{"formula": "scandium-doped tetragonal HfO2 (P42/nmc), 6.25% of cation sites, with O vacancies on 1.56% (compensating) plus 1.56% (uncompensated) of O sites", "case": "stress-free, one quasi-random Hf30Sc2O62 cell", "xc": "DFT-PBEsol", "remark": "the same calculation in r2SCAN+rVV10 missed its lab check; the tetragonal cell is distorted, and is tetragonal only on average", "average clamped static dielectric constant": 30.2, "ε_min^S (static, smallest principal value)": 21.5, "intermediate principal static dielectric constant at constant strain": 30.9, "highest principal static relative permittivity at constant strain": 38.2}